| Compound | Case | Method | Remark | Result |
|---|---|---|---|---|
| α-cristobalite SiO2(101) surface with 4.9 single silanol groups per nm² | band of the O-H stretch of OH bonded to Zr (the 3rd highest in wavenumber of 3 such; one mode per cell) at the reacting site before the step Zr-O-H* + Hf(NMe2)4 → Zr-O-Hf(NMe2)3* + HNMe2 (earlier: ZrCl4 binds at O-H and loses Cl as HCl, then H2O replaces the grafted group's Cl with OH, releasing HCl (three times)), A_cell = 1.6 nm² | DFT (PBEsol) | not checked against measurements; rough, from few k-points | integrated IR absorption intensity per cell, summed over both in-plane polarisations 57 km/mol |
| NH2/NH-terminated β-Si3N4(0001) (6.0 NH2 nm⁻², 6.0 NH nm⁻²) | band of the symmetric N-H stretch of weakly hydrogen-bonded NH2 bonded to Hf and Si (2 modes per cell) at the reacting site after the step N-H* + N-Hf(NH2)3* → (N)2Hf(NH2)2* + NH3 (earlier: HfCl4 binds at N-H and loses Cl as HCl, then NH3 replaces the grafted group's Cl with NH2, releasing HCl (three times)), A_cell = 1.5 nm² | DFT (PBEsol) | not checked against measurements; the product may have lower forms | surface-normal component of the infrared intensity per cell 9.5 km/mol |